Calculations on NaScMn4As4 (C2/m) (+2% biaxial strain in the (010) plane) with GGA-PBEsol yield a density of states within about 0.2 eV of the Fermi level of 0.636 states/eV per atom, a spin polarisation near the Fermi level of -21.94 %, a largest spin moment on one atom of 1.957 μB, an energy relative to the unstrained cell of 3.674 meV/atom and a mean in-plane stress, positive in tension of 1.619 GPa. With DFT-LDA, we obtain for the zirconium tungsten nitride Zr2W3N5 (R-3m) (at 20 GPa) a density of states within about 0.2 eV of the Fermi level of 0.407 states/eV per atom. Calculations on rhombohedral Sb (R-3m) (+2.4% biaxial strain in the (0001) plane) with GGA-PBE (remark: doubtful: the k-mesh, or the interpolation on it, may be too coarse) yield a density of states within about 0.2 eV of the Fermi level of 0.091 states/eV per atom. Calculations on FePd (R-3m) (-3% biaxial strain in the (0001) plane) with GGA-PBE yield a density of states within about 0.2 eV of the Fermi level of 0.715 states/eV per atom, a mean Fermi velocity of 4.512 10⁵ m/s, a spin polarisation near the Fermi level of -56.66 % and a largest spin moment on one atom of 2.849 μB. Experiment gives unstrained FePd (CuAu type, P4/mmm) an ordered moment of 2.9 μB (for Fe, ordered state). With WC+SOC, we obtain for LiPd (P-6m2) (-1.5% biaxial strain in the (10-10) plane) a density of states within about 0.2 eV of the Fermi level of 0.312 states/eV per atom and a mean Fermi velocity of 7.580 10⁵ m/s. With GGA-PBEsol, we obtain for B2 AgMg (Pm-3m) a density of states within about 0.2 eV of the Fermi level of 0.280 states/eV per atom and a mean Fermi velocity of 12.71 10⁵ m/s. Calculations on the cadmium tin oxide CdSnO2 (P4/nmm) (at 4.5 GPa) with SCAN yield a density of states within about 0.2 eV of the Fermi level of 0.170 states/eV per atom. With GGA-PBE, we obtain for intermetallic CaIn2Al2 (Imm2) (on the lattice of SrIn2Al2) a density of states within about 0.2 eV of the Fermi level of 0.305 states/eV per atom.